Computed values

MnAsSe4, neutral point defect Se_As in a sheet, 36-atom supercell, referenced to the pure elements / r2SCAN / formation energy: 0.75 eV
Cd2Zn2SSe3 (Amm2), point defect P_Se (site 2 of 2), 1-in-12 replacement / r2SCAN / substitution energy: 2.22 eV
BaAg12 (C2/m), neutral point defect Va_Ag (site 1 of 3), 26-site supercell, μ_Ba at the Ba-rich limit / r2SCAN / formation energy: 0.80 eV
GeSi2 (P6_3/mmc), neutral point defect Va_Si (next to 4 Si), 36-site supercell, μ_Si at the Si-rich limit / PBEsol / formation energy: 3.14 eV
SrMgZn2Ge2 (P-3m1), (11-20) surface plane, 8.6 Å thick film / HSE12s (remark: doubtful: it includes the strain energy of another functional's geometry) / surface energy: 0.62 J/m²
CaOCl (C2/m), two-dimensional (2D) nanosheet, 1L / HISS / mean electron effective mass: 0.77 electron masses
HfGe2 (hafnium digermanide) (P6_222), (0001) surface plane, 11.6 Å thick film / r2SCAN / surface energy: 1.68 J/m²
CaTlTeI, two-dimensional (2D) nanosheet / HSE06 / theoretical widest gap near the Fermi level: 2.979 eV / theoretical gap between filled and empty levels: 2.979 eV